tetragonal As$_{2}$Cd (I4$_{1}$22) by DFT (r2SCAN) -> bulk elastic modulus 44 GPa
cubic ordered GaSb$_{0.25}$As$_{0.75}$ (P$\bar{4}$3m) by DFT (r2SCAN) -> density ρ 5.36 g/cc, decomposition energy (negative if stable) 28 meV atom⁻¹, cohesive energy 3.18 eV atom⁻¹